- θ-CuAl₂ asymmetric 31° (5̄ 3̄ 4)/(3̄ 2 1) GB with interstitial O, MLFF-screened site, rank 3 out of 88 counting from the most stable, areal solute concentration 0.91 atoms/nm²: RPBE (remark: not checked against measurements) segregation energy with the solute's ground-state site in bulk CuAl₂ taken as zero (negative when bound) 0.02 eV